First-principles data

[rev-vdW-DF2] SiH₂Cl₂/Cl-covered δ-Ni₂Si(100) (b < a < c, Ni-terminated, 5.7 Cl/nm²), 1.05 nm² surface supercell (remark: the layer rearranges into a higher form than its reference, and a lower one may exist): minimum bond length from adsorbed-species silicon to surface nickel = 2.23 Å, minimum bond length from adsorbed-species hydrogen to surface nickel = 1.55 Å, Cl–Si bond distance in the adsorbate = 2.06 Å, d_max(Si-H) within the adsorbate = 1.74 Å